Simulation summary

PET-MAD-S 1.6 (machine-learned potential) run on AuCuGa2La in I-4m2 finished: E_f = -0.62 eV per atom
r²SCAN+D3(BJ) run on Ga4S2SeTe in P3m1, 2/2 SL finished: E_f = -0.63 eV per atom
PBEsol run on Au4AgIn in Cmmm finished: E_f = -0.09 eV per atom
r2SCAN run on CuHf2Pd in P4mm, 1/1 SL finished: E_f = -0.43 eV per atom
PBEsol run on AgCdCsSe2 in I-4m2 finished: E_f = -0.68 eV per atom
SevenNet-0 (machine-learned potential) run on AlGaO2Ti4 in P-6m2, 1/1 SL finished: E_f = -1.40 eV per atom
PBEsol run on BaPdRuSiGe in C222, 1 + 1 superlattice finished: E_f = -0.64 eV per atom
PBEsol+D3 run on antiperovskite Ba3SnO in Pm-3m finished: E_f = -1.50 eV per atom
PBEsol run on GeHfTi in P4/mbm, 1/1 SL finished: E_f = -0.64 eV per atom
r²SCAN+rVV10 run on Cr3Ge2Mo3 in R32, 1/1 SL finished: E_f = -0.02 eV per atom
PBEsol run on Co2FeGa2Ir2Zn in P4/mmm, 2/2 SL finished: E_f = -0.25 eV per atom
rSCAN run on AgCO3 in R-3c (remark: doubtful: it includes the strain energy of another functional's geometry) finished: E_f = -0.94 eV per atom
LDA run on TaRh in Pmma (remark: doubtful: it includes the strain energy of another functional's geometry) finished: E_f = -0.43 eV per atom
PBEsol run on AgCdInS3 in Cm finished: E_f = -0.48 eV per atom
TM run on ZrCuSi in Pnma (remark: doubtful: it includes the strain energy of another functional's geometry) finished: E_f = -0.77 eV per atom
PBEsol run on NaS2Sc in P3m1 finished: E_f = -1.77 eV per atom
r2SCAN run on YCu4In in F-43m finished: E_f = -0.31 eV per atom
PBEsol run on HfN4Ru2Zr in P2/m finished: E_f = -0.91 eV per atom
HSE06 run on CNNbZr in Pmma finished: E_f = -1.16 eV per atom
optB88-vdW run on Al3Hf4In3Os2 in P-6m2, 1/1 SL (remark: doubtful: it includes the strain energy of another functional's geometry) finished: E_f = -0.22 eV per atom
TPSS run on AgCdNaSSe in P3m1, 1/1 SL finished: E_f = -0.58 eV per atom
HSE06 run on AuNiPt8Ru2 in Pmm2, 2/2 SL (remark: doubtful: it includes the strain energy of another functional's geometry) finished: E_f = -0.02 eV per atom
SevenNet-0 (machine-learned potential) run on LiLuPdGe in F-43m finished: E_f = -0.74 eV per atom
optB88-vdW run on CNb2 in P-3m1 (remark: doubtful: it includes the strain energy of another functional's geometry) finished: E_f = -0.52 eV per atom; vs experiment: CNb2 (Mo2C type, hexagonal, P63/mmc): formation enthalpy = -190 kJ/mol (298 K)